At the r2SCAN+rVV10 level, a surface Ge atom (bonded to H and 2 Ge, and to F of the adsorbate; level with the adsorbate-free surface's top heavy atom; one of 2 alike) beside reacted ClF3 (split into ClF (on H) and 2 × F (on Ge)) on H-terminated Ge(100)-(2×1) (one H per dimer atom) (adsorbate coverage of 0.78 per nm²) (remark: other products may be lower) shows a Ge–H bond length of 1.54 angstrom, an internuclear distance of the germanium-germanium bond of 2.43 angstrom and a Ge–F bond length to the adsorbate of 1.79 angstrom.